Within r²SCAN, an In atom (neighbours O at 2.07, 2.16, 2.20, 2.27, 2.27 and 2.31 Å; nearest metal Ga at 2.99 Å) in low-density a-InGaZnO4 model with ρ = 4.75 g·cm⁻³ (defect-free, quenched sample 5) (remark: not checked against measurements; a learned potential made the glass) is found to have an In 1s binding energy shift in the initial-state approximation, relative to the In mean in the pristine film of -0.11 eV.